DFT results

compound  case  method  remark  result
the gas-phase silylation Al(CH3)2Cl + SiHCl3 → Al(SiCl3)(CH3)Cl + CH4  -  transition-state theory with Eckart tunneling on ωB97M-V//ωB97X-D3(BJ)  not checked against measurements  log10 k at 100 °C (high-pressure limit, k in cm³ molecule⁻¹ s⁻¹) -34.4; log10 k at 200 °C (high-pressure limit, k in cm³ molecule⁻¹ s⁻¹) -30.4; log10 k at 300 °C (high-pressure limit, k in cm³ molecule⁻¹ s⁻¹) -27.7; log10 k at 400 °C (high-pressure limit, k in cm³ molecule⁻¹ s⁻¹) -25.7
gas-phase reaction Ru(C6H6) + Si(OH)4 → RuH(OSi(OH)3)(C6H6)  second reactant: a molecular model of a silanol, in a model with no Si-H; surface modeled: silica  transition-state theory with Eckart tunneling on PW6B95-D3(BJ)//ωB97X-D3(BJ) (ωB97X-V for some structures)  not checked against measurements; another of the model's groups binds in the highest saddle, which may lie too low; needs a change of spin, so may be far slower; overstated, as the saddle lies below the reactants  log10 k_HPL (singlet pathway, T = 100 °C, k in cm³/molecule/s) -12.8; log10 k_HPL (singlet pathway, T = 200 °C, k in cm³/molecule/s) -13.4; log10 k_HPL (singlet pathway, T = 300 °C, k in cm³/molecule/s) -13.8; log10 k_HPL (singlet pathway, T = 400 °C, k in cm³/molecule/s) -14.0
gas-phase oxidative addition Rh(acac)(cod) + NH3 → RhH(acac)(NH2)(cod)  acac: acetylacetonate, cod: 1,5-cyclooctadiene  transition-state theory with Eckart tunneling on PBE0-D3(BJ)//ωB97X-D3(BJ)  the same calculation in ωB97M-V missed its lab check on rates; may be far slower at low pressure  log10 k at 100 °C (high-pressure limit, k in cm³ molecule⁻¹ s⁻¹) -36.5; log10 k at 200 °C (high-pressure limit, k in cm³ molecule⁻¹ s⁻¹) -31.6; log10 k at 300 °C (high-pressure limit, k in cm³ molecule⁻¹ s⁻¹) -28.4; log10 k at 400 °C (high-pressure limit, k in cm³ molecule⁻¹ s⁻¹) -26.1
gas-phase reaction RuO4 + SiF(OSiH3)3 → RuO3(OSi(OSiH3)3)F  second reactant: a molecular model of a fluoride; surface modeled: silica  transition-state theory with Eckart tunneling on PBE0-D3(BJ)//ωB97X-D3(BJ)  not checked against measurements; a lower saddle may exist  log10 k at 100 °C (high-pressure limit, k in cm³ molecule⁻¹ s⁻¹) -34.8; log10 k at 200 °C (high-pressure limit, k in cm³ molecule⁻¹ s⁻¹) -30.6; log10 k at 300 °C (high-pressure limit, k in cm³ molecule⁻¹ s⁻¹) -27.9; log10 k at 400 °C (high-pressure limit, k in cm³ molecule⁻¹ s⁻¹) -25.9